DFT results

At the r2SCAN level, the Yb3Ge5/GaN(000-1) interface shows an interfacial energy γ of 1.47 J/m².
At the r2SCAN+rVV10 level, Pnma BaCu2S2(100) on P21 AsS2(100) shows an ideal work of separation (W_sep) of 0.89 J/m² and an interface dipole of 0.30 eV.
According to r2SCAN with HSE06 band edges, vanadium at the Hf position in LaCuHf2N4 [Cmcm] (assuming phase equilibrium with the bulk decomposition products) has an E_f(q = +1, E_F = E_VBM) of 1.32 eV, an E_f(q = 0, E_F = E_VBM) of 1.94 eV and an E_f(q = -1, E_F = E_VBM) of 3.17 eV.
At the r2SCAN level, Zr2TiNiIr2Al3 [Amm2] shows an EFG V_zz (Ir) of 42.0 ×10²¹ V/m², a quadrupole asymmetry parameter for iridium of 0.20, an Ir quadrupolar coupling constant C_Q (absolute value) of 829 MHz and a max. NQR freq. (Ir) of 417 MHz.
At the r2SCAN + spin-orbit coupling level, VAu6Zn [P4/mmm] shows a magnetic anisotropy constant K of 0.23 MJ/m³ and a magnetic anisotropy energy (MAE) of 0.19 meV per magnetic atom.
At the HSE06 level, CsK2(O2)3 [P6/mmm] shows a largest unsigned sphere-projected magnetic moment among oxygen sites of 0.35 μ_B.
According to r2SCAN, MgNb4O10 [P1] has a square root of the per-axis mean-square displacement (MSD) of Mg at 0 K of 0.050 angstrom, a square root of the per-axis mean-square displacement (MSD) of Nb at 0 K of 0.032 angstrom and a square root of the per-axis mean-square displacement (MSD) of O at 0 K of 0.055 angstrom.
At the r2SCAN+rVV10 level, C3H4LiN7O [P-1] (300 K) shows a Γ_4ph as a percentage of Γ_total for heat-carrying phonons of 15 and an off-diagonal contribution to lattice thermal conductivity in percent of 6.
At the r2SCAN with HSE06 band edges level, Cl at the O position in zirconium titanate [P2/c] (at (0.24, 0.08, 0.59), Wyckoff 4g, synthesis conditions most conducive to this defect) (remark: further charges may be stable) shows a formation energy for E_F in the middle of the band gap of 0.97 eV.
According to r2SCAN, Li2PbIrO6 [R3] has a magnetic moment of 0.00 Bohr magnetons per atom.
According to r2SCAN, Cs3Na2ZnF9 [P-3m1] has a magnon stiffness of 257 meV Å² and an A_ex of 0.81 pJ/m.
According to r2SCAN, a missing O atom adjacent to a missing O atom in α-quartz germanium dioxide (remark: v_O–v_O(+2) may not be converged) has a metastable transition level ε(+3/+2) measured from the VBM of 0.87 eV and a metastable transition level ε(+2/+1) measured from the VBM of 2.36 eV.
At the r2SCAN+rVV10 level, 1L-phosphorene/Al(110) shows a ΔE_vac on adding the sheet of 0.514 eV.
According to r2SCAN + spin-orbit coupling, YCo2NiGa4 [R-3m] has a magnetic anisotropy constant K of 0.15 MJ/m³ and a magnetic anisotropy energy (MAE) of 0.058 meV per magnetic atom.
At the r2SCAN level, the 197Au Mössbauer spectrum of Pd5Au2Zn2 [C2/m] shows a QS(Au) of -1.07 mm/s, an EFG V_zz (Au) of -8.86 ×10²¹ V/m² and a quadrupole asymmetry parameter for gold of 0.93.
According to r2SCAN, Y2MgCo9 [R3m] has a spin polarization at the Fermi level of -44 %.
At the r2SCAN+rVV10 level, Sn(100)/YOF(0001) (rhombohedral oxyfluoride structure) shows a film–substrate separation of 2.98 angstrom.
According to r2SCAN, ScIr2Al [P4/mmm] has an Ir quadrupolar coupling constant C_Q (absolute value) of 184 MHz and a max. NQR freq. (Ir) of 92.3 MHz.
According to r2SCAN, itsiite (Ba2CaSi4B2O14) has a √⟨u_c²⟩ of B at 298 K of 0.072 angstrom, an rms displacement of B perpendicular to c at 298 K of 0.072 angstrom, a √⟨u_c²⟩ of O at 298 K of 0.095 angstrom and an rms displacement of O perpendicular to c at 298 K of 0.098 angstrom.
At the r2SCAN + spin-orbit coupling level, MnNi12Sn3 [P4/mmm] shows a Mn orbital magnetic moment (spin quantization axis along c) of 0.014 μ_B and an orbital magnetic moment of manganese with spins along the a axis of 0.016 μ_B.
According to r2SCAN, Y6ZrO12 [R-3] has a net magnetization of 0.089 T.
At the r2SCAN + spin-orbit coupling level, Ni4Rh [I4/m] shows a Rh orbital magnetic moment (spin quantization axis along c) of 0.058 μ_B and an orbital magnetic moment of rhodium with spins along the a axis of 0.052 μ_B.
At the r2SCAN + spin-orbit coupling level, HfCo2RuB [P4/mmm] shows a Co orbital magnetic moment (spin quantization axis along c) of 0.018 μ_B, a B orbital magnetic moment (spin quantization axis along c) of -0.003 μ_B and an orbital magnetic moment of boron with spins along the a axis of 0.001 μ_B.
At the r2SCAN level, YCdCr2O8 [I-4m2] shows a magnon stiffness of 278 meV Å² and an A_ex of 0.71 pJ/m.